Task: estimate the LDA result for CdGeSe in P3m1.
Answer: R(589 nm) 70.42 %, refractive index at 589 nm 2.845, imaginary part of the refractive index at 589 nm 4.867, refractive index at 193 nm 0.961, imaginary part of the refractive index at 193 nm 1.895 and wavenumber of the lowest-lying optical phonon at the Brillouin zone centre (negative if imaginary) 95.34 1/cm

Q: What does r²SCAN give for Ga3Al5N7P in P3m1?
A: The R(589 nm) is 14.62 %, the refractive index at 589 nm is 2.234, the imaginary part of the refractive index at 589 nm is 0.089, the refractive index at 193 nm is 2.614 and the imaginary part of the refractive index at 193 nm is 1.316.

Task: estimate the rev-vdW-DF2 result for Cu2VTe3Se in Cm.
Answer: R(589 nm) 39.30 %, refractive index at 589 nm 3.079, imaginary part of the refractive index at 589 nm 1.911, refractive index at 193 nm 1.839 and imaginary part of the refractive index at 193 nm 1.677

Task: estimate the r²SCAN result for epsilon-Fe2N-type W2C (+1% biaxial strain in the (11-20) plane).
Answer: R(589 nm) 51.36 %, refractive index at 589 nm 3.360, imaginary part of the refractive index at 589 nm 2.936, refractive index at 193 nm 2.215 and imaginary part of the refractive index at 193 nm 2.230